DFT results

With r2SCAN+rVV10, we obtain for the etch step HBr(g) → Br (on 3 Ta) + H (on 3 Ta) (HBr breaking its H-Br bond) on clean (110) surface of tantalum (1.23 nm² supercell) (remark: not checked against measurements) a ΔE from the separated reactants to the product of -4.01 eV.
With optB88-vdW//r2SCAN+rVV10, we obtain for the reaction Ru(chd)(CO)3 → Ru(chd)(CO)2* + CO (Ru(chd)(CO)3 = tricarbonyl(1,3-cyclohexadiene)ruthenium) at a full inhibitor layer of acetic acid (bound by AcOH + NH2* → C2H3O2* + NH3; 4.3 per nm²), less one molecule per cell, on a-Si3N4 with 4.3 NH2/nm² and 4.3 NH/nm² (surface cell area 1.16 nm²) (remark: not checked against measurements; its edge-sharing tetrahedra may be unusually reactive; one patch of a glass that a learned potential made; the slab has a lower form) a ΔE, separated reactants → adsorbed products of 0.20 eV and an E(separated products) − E(separated reactants) of 0.58 eV.
With HSE06-D3(BJ)//r2SCAN+rVV10, we obtain for the reaction Hf(NMe2)4 → HfC8H24N4(H)* (in which the surface's O-H bond parts, with what it took from the surface in brackets; Hf(NMe2)4 = tetrakis(dimethylamido)hafnium) at a full inhibitor layer of chlorotrimethylsilane (bound by SiMe3Cl + H* → SiC3H9* + HCl; 2.5 per nm²) on amorphous HfO2 with 6.7×10¹⁴ OH/cm² (surface cell area 1.19 nm²) (remark: not checked against measurements; a product has no bond to the surface, and might desorb; one patch of a glass that a learned potential made) a ΔE, separated reactants → adsorbed products of -0.76 eV.
With r2SCAN+rVV10, we obtain for the reaction AlMe3 → AlMe2* + Me* (AlMe3 = trimethylaluminium) at a full inhibitor layer of (dimethylamino)trimethylsilane (bound by SiMe3(NMe2) + H* → SiC3H9* + C2H7N; 2.7 per nm²), less one molecule per cell, on amorphous Al2O3 with 7.2×10¹⁴ OH/cm² (surface cell area 1.11 nm²) (remark: not checked against measurements; one patch of a glass that a learned potential made; the slab has a lower form) a ΔE, separated reactants → adsorbed products of 0.03 eV.
Calculations on the dissociation of adsorbed HCOOH into adsorbed COOH and H on CH2CHCH2-precovered Rh(111) (3.0 CH2CHCH2 per nm²) (supercell area of 1.01 nm²) with r2SCAN+rVV10//rev-vdW-DF2 (remark: not checked against measurements; the slab's lower magnetic state isn't used) yield a reaction energy for separately adsorbed reactants and products of -0.97 eV.
Calculations on the reaction CH2OH* → CHOH* + H* on Ni/Si-terminated NiSi(111) with optB88-vdW//rev-vdW-DF2 (remark: not checked against measurements) yield a reaction energy for separately adsorbed reactants and products of 0.09 eV.
Calculations on SiHOC(CH3)(CHC(CH3)(O))* → acac* + SiH* on the Si-terminated NiSi2(111) surface (acac: acetylacetonate) with rev-vdW-DF2 (remark: not checked against measurements) yield a reaction energy for separately adsorbed reactants and products of 0.69 eV.
With r2SCAN+rVV10//rev-vdW-DF2, we obtain for the loss of one H atom from adsorbed CH2CHC to the Mo(321) surface, leaving CHCHC* and H* (remark: not checked against measurements) a reaction energy for separately adsorbed reactants and products of -0.44 eV.
With r2SCAN+rVV10, we obtain for the reaction HfCl4 → HfCl3* + Cl* on hydroxylated monoclinic ZrO2(-111) with 4.5 bridging OH nm⁻² (surface cell area 1.33 nm²) (remark: not checked against measurements; the product is barely a minimum) a ΔE, separated reactants → adsorbed products of -2.12 eV.
Calculations on the reaction Si-CH3 + NH3 → Si-NH2 + CH4 of one molecule with one Si-CH3 bond in methyl-terminated OSG (SiCOH) with Me/Si ≈ 0.33 (Si30C10O55H30 cell) (one typical bond, r = 1.83 Å, θ(Si–C–X) = 108°/112°/113°, nearest neighbors of attacked Si: 3 O and 1 C, of leaving C: 3 H and 1 Si) with r2SCAN+rVV10 (remark: this method missed its lab check on reaction energies; the glass is a bond-switching model) yield a reaction energy (relative to the gas-phase molecule and pristine glass, by-product in the gas phase, negative if exothermic) of -0.66 eV.
With RPBE//r2SCAN+rVV10, we obtain for the etch step (*O)3Si(CH3) + HF(g) + HF(g) → (*O)3SiF + CH4(g) + HF(g) (HF replacing CH3, with a second HF as the proton's relay) on a-SiO2 surface at a coverage of 4.1 Si-CH3 nm⁻² (scission of the 1.85 Å bond at the Si with starting bonds Si-O 1.62, 1.64, 1.67 Å and Si-C 1.85 Å, in-plane cell area 1.45 nm²) (remark: not checked against measurements; may include the release of crowding strain; one patch of a glass that a learned potential made; one site of one small amorphous model) a net energy change from isolated reactants to isolated products of -1.66 eV, an energy of the adsorbed products relative to the separated reactants of -1.60 eV and a ΔE for desorbing both volatile reaction products of -0.07 eV.
Calculations on the reaction N-H* + BCl3 → N-BCl2* + HCl on amorphous Si2N2O surface model with NH2, OH and NH groups at respective areal densities of 1.7, 3.4 and 3.4 nm⁻² (surface cell area 1.18 nm²) with rev-vdW-DF2//r2SCAN+rVV10 (remark: not checked against measurements; its edge-sharing tetrahedra may be unusually reactive; one patch of a glass that a learned potential made; the slab has a lower form) yield an E(separated products) − E(separated reactants) of -0.40 eV.
With optB88-vdW//rev-vdW-DF2, we obtain for dissociation of adsorbed O2 into 2 adsorbed O atoms on Ru(0001) at an O precoverage of 11.8 nm⁻² (supercell area of 1.02 nm²) (remark: not checked against measurements) a reaction energy for separately adsorbed reactants and products of -2.62 eV.
Calculations on CCHCHC(C)C* → CCHCHCC* + C* on Ir(211) with optB88-vdW//rev-vdW-DF2 (remark: not checked against measurements) yield a reaction energy for separately adsorbed reactants and products of 0.01 eV.
Calculations on the reaction Mo(C6H6)2* → Mo(cyclo[CCHCHCHCHCH])(C6H6)* + H* on Si-terminated Mo3Si(110) with r2SCAN+rVV10//rev-vdW-DF2 (remark: this method puts whole depositions too far uphill) yield a reaction energy for separately adsorbed reactants and products of -1.40 eV.
With optB88-vdW//rev-vdW-DF2, we obtain for H scission step BHOC(CH3)(CHC(CH3)(O))* → BOC(CH3)(CHC(CH3)(O))* + H* on the (111) facet of Cu (remark: not checked against measurements) a reaction energy for separately adsorbed reactants and products of 0.04 eV.